DFT results

Si0.5Ge0.5(100)-(2×1), with one Cl on each dimer atom, reaction SiH2Cl2 → SiH2Cl* + Cl* (opening one of the surface's Si-Ge bonds), 1.22 nm² cell | ωB97M-V//r2SCAN+rVV10 (remark: r2SCAN+rVV10 missed its lab check on barriers; a lower path may exist; one random arrangement of the alloy) | E_TS − E_IS, with the adsorbed state as initial state (IS) 2.37 eV | transition-state energy relative to the separated reactants 2.09 eV
H-terminated Si(110) (one H per top-layer Si atom), reaction Si-H* + SiH4 → Si-SiH3* + H2, 1.25 nm² of surface per supercell | optB88-vdW//r2SCAN+rVV10 (remark: r2SCAN+rVV10 missed its lab check on barriers; a lower path may exist) | E_TS − E_IS, with the adsorbed state as initial state (IS) 2.61 eV | transition-state energy relative to the separated reactants 2.40 eV
a-SiO2 slab with 4.1 surface OH per nm², reaction Ru(PhEt)(Et-chd) → Ru(PhEt)* + Et-chd (with further changes of bonds; Ru(PhEt)(Et-chd) = (1-ethyl-1,4-cyclohexadiene)(ethylbenzene)ruthenium), 1.45 nm² of surface per supercell | r2SCAN+rVV10 (remark: this method missed its lab check on barriers; a higher saddle may lie on the way; a lower path may exist; one patch of a glass that a learned potential made; other bonds change too; the adsorbed and transition states count from slightly different forms of the surface; the products lie above the transition state; the slab has a lower form) | E_TS − E_IS, with the adsorbed state as initial state (IS) 1.57 eV
Ge(100) (2×1) surface with two H per dimer, one on each dimer atom, reaction Ge-H* + ZnEt2 → Ge-ZnEt* + C2H6 (ligand exchange on a hydrogen-ended surface), slab model with a 1.28 nm² lateral cell | RPBE//r2SCAN+rVV10 (remark: not checked against measurements) | surface reaction barrier from the adsorbed reactant, E_act 0.98 eV | transition-state energy relative to the separated reactants 1.45 eV | reverse barrier from the adsorbed products 2.27 eV | energetic span of the reaction path, desorption included (largest rise from any state to a later one) 1.45 eV
otherwise H-covered 4H-SiC(11-20), reaction CH3* + H* → CH4(g) (recombinative desorption) at two bonded surface atoms (Si-CH3 and C-H), 1.07 nm² cell | RPBE//r2SCAN+rVV10 (remark: r2SCAN+rVV10 missed its lab check on barriers) | activation barrier 3.31 eV | reverse barrier from the adsorbed products 1.20 eV
clean Mo(110), reaction PhPO3H2 → C6H6O3P* + H* (by C-H scission; PhPO3H2 = phenylphosphonic acid), 1.12 nm² of surface per supercell | optB88-vdW//r2SCAN+rVV10 (remark: r2SCAN+rVV10 missed its lab check on barriers) | E_TS − E_IS, with the adsorbed state as initial state (IS) 0.90 eV | transition-state energy relative to the separated reactants -2.66 eV
a-Al2O3 slab with 7.2 surface OH per nm², reaction SiMe2(NMe2)2 → SiMe2(NMe2)* + NMe2* (SiMe2(NMe2)2 = bis(dimethylamino)dimethylsilane), 1.11 nm² of surface per supercell | optB88-vdW//r2SCAN+rVV10 (remark: r2SCAN+rVV10 missed its lab check on barriers; one patch of a glass that a learned potential made; other bonds change too; the saddle covers only part of the step; the slab has a lower form) | E_TS − E_IS, with the adsorbed state as initial state (IS) 1.80 eV | transition-state energy relative to the separated reactants 0.23 eV
TiN(111), with a full layer of O in the places of the next N, and H on one O in three, reaction O-H* + RuO4 → O* and (RuO4·H)*, 0.93 nm² cell | optB88-vdW//r2SCAN+rVV10 (remark: r2SCAN+rVV10 missed its lab check on barriers; includes a rearrangement of the surface) | E_TS − E_IS, with the adsorbed state as initial state (IS) 0.09 eV
clean Cu(111), reaction C6H13S* → C6H13* + S* at a full inhibitor layer of hexanethiol (bound by HexSH → C6H13S* + ½ H2; 6.1 per nm²), 1.48 nm² of surface per supercell | RPBE//r2SCAN+rVV10 (remark: r2SCAN+rVV10 missed its lab check on layers' densities and losses) | activation energy 1.60 eV
clean germanium (001) surface with a 2×1 reconstruction, reaction SiH2Cl2(g) → SiHCl2* + H* (dissociative adsorption; SiHCl2 goes to the P atom and H to the Ge atom) at the two atoms of one dimer (bare Ge and bare P), slab model with a 2.56 nm² lateral cell | RPBE//r2SCAN+rVV10 (remark: r2SCAN+rVV10 missed its lab check on barriers) | surface reaction barrier from the adsorbed reactant, E_act 0.41 eV | transition-state energy relative to the separated reactants 0.50 eV | backward reaction barrier 1.14 eV | overall activation energy, largest rise from any state to a later one 0.50 eV
amorphous WO3 with 4.1 × 10¹⁴ OH/cm² (model of W native oxide), reaction OH* + EtOH → OEt* + H2O (EtOH = ethanol), 1.46 nm² of surface per supercell | HSE06-D3(BJ)//r2SCAN+rVV10 (remark: r2SCAN+rVV10 missed its lab check on barriers; one patch of a glass that a learned potential made) | E_TS − E_IS, with the adsorbed state as initial state (IS) 1.40 eV | transition-state energy relative to the separated reactants 0.53 eV
β-Ga2O3(010), hydroxylated, terminal OH 5.8 nm⁻², bridging OH 5.8 nm⁻², reaction OH* + EtSH → SEt* + H2O (surface group's replacement), slab model with a 1.37 nm² lateral cell | RPBE//r2SCAN+rVV10 (remark: not checked against measurements) | surface reaction barrier from the adsorbed reactant, E_act 0.23 eV | transition-state energy relative to the separated reactants 0.58 eV | reverse barrier from the adsorbed products 0.32 eV | energetic span of the reaction path, desorption included (largest rise from any state to a later one) 0.58 eV
clean silicon (001) surface with a 2×1 reconstruction, reaction SiH4(g) → SiH3* + H* (dissociative adsorption; SiH3 goes to the P atom and H to the Si atom) at the two atoms of one dimer (bare Si and bare P), slab model with a 2.36 nm² lateral cell | RPBE//r2SCAN+rVV10 (remark: r2SCAN+rVV10 missed its lab check on barriers) | surface reaction barrier from the adsorbed reactant, E_act 0.32 eV | transition-state energy relative to the separated reactants 0.56 eV | backward reaction barrier 1.55 eV | overall activation energy, largest rise from any state to a later one 0.56 eV
β-Si3N4(0001) terminated with 6.0 NH2 and 6.0 NH groups per nm², reaction Ru(chd)(CO)3 → Ru(chd)(CO)2* + CO (neutral ligand's displacement; chd = 1,3-cyclohexadiene), slab model with a 1.50 nm² lateral cell | RPBE//r2SCAN+rVV10 (remark: not checked against measurements; a lower path may exist) | surface reaction barrier from the adsorbed reactant, E_act 1.79 eV | transition-state energy relative to the separated reactants 2.00 eV | reverse barrier from the adsorbed products 0.18 eV | energetic span of the reaction path, desorption included (largest rise from any state to a later one) 2.00 eV
otherwise bare AlN(10-10), reaction Cl* + H* → HCl(g) (recombinative desorption) at two bonded surface atoms (Al-Cl and N-H), slab model with a 1.23 nm² lateral cell | ωB97M-V//r2SCAN+rVV10 (remark: r2SCAN+rVV10 missed its lab check on barriers; no saddle was found) | activation barrier 3.51 eV
monoclinic ZrO2(-111), hydroxylated (4.5 bridging OH per nm²), reaction Ru(chd)(CO)3 → RuC9H8O3* (in which its C bonds to the surface's O; Ru(chd)(CO)3 = tricarbonyl(1,3-cyclohexadiene)ruthenium), 1.33 nm² of surface per supercell | ωB97M-V//r2SCAN+rVV10 (remark: r2SCAN+rVV10 missed its lab check on barriers) | E_TS − E_IS, with the adsorbed state as initial state (IS) 1.03 eV | transition-state energy relative to the separated reactants 0.11 eV
a-TiO2 slab with 4.1 surface OH per nm², reaction OH* + aniline → NHPh* + H2O, 1.46 nm² of surface per supercell | HSE06-D3(BJ)//r2SCAN+rVV10 (remark: r2SCAN+rVV10 missed its lab check on barriers; one patch of a glass that a learned potential made) | E_TS − E_IS, with the adsorbed state as initial state (IS) 1.08 eV | transition-state energy relative to the separated reactants -0.37 eV
W(110), with half a layer of O in threefold hollows (2×1), etch step HCl(g) → Cl (on 3 W) + H (on 1 O) (HCl splitting its H-Cl bond, starting over W and O), periodic surface cell, 1.13 nm² in area | r2SCAN+rVV10 (remark: not checked against measurements; no saddle was found) | energy barrier from the start of the reaction path 0.00 eV
ruthenium (0001) surface with an ordered (2×2) oxygen adlayer in hcp hollows at 1/4 monolayer coverage, reaction SiMe3(NMe2) → SiMe3* + NMe2* (SiMe3(NMe2) = (dimethylamino)trimethylsilane), 1.01 nm² of surface per supercell | optB88-vdW//r2SCAN+rVV10 (remark: r2SCAN+rVV10 missed its lab check on barriers; a higher saddle may lie on the way) | E_TS − E_IS, with the adsorbed state as initial state (IS) 0.68 eV | transition-state energy relative to the separated reactants -0.35 eV
fluorinated wurtzite ZnO(10-10) with 11.9 F/nm², ligand transfer F* + Sn(acac)2 → acac* + SnF(acac), which hands acac to a top Zn atom (originally bonded to 4 F and 1 O), periodic surface cell, 1.34 nm² in area | HSE06-D3(BJ)//r2SCAN+rVV10 (remark: r2SCAN+rVV10 missed its lab check on barriers; a higher saddle may lie on the way; a lower path may exist; the barrier may be largely the molecule's release from another site; the saddle may be that of another motion; the surface is metastable, as it has a lower form) | forward activation barrier starting from the adsorbed reactant 0.61 eV | transition-state energy relative to the separated reactants -0.99 eV | reverse barrier from the adsorbed products 1.12 eV
clean Pt(111), reaction Hf(MeCp)2Me2 → C14H19Hf* + H* (by C-H scission; Hf(MeCp)2Me2 = dimethylbis(methylcyclopentadienyl)hafnium), 1.07 nm² of surface per supercell | r2SCAN+rVV10 (remark: this method missed its lab check on barriers; a lower path may exist; a lower, reacted state exists; its electronic state is in doubt) | E_TS − E_IS, with the adsorbed state as initial state (IS) 0.35 eV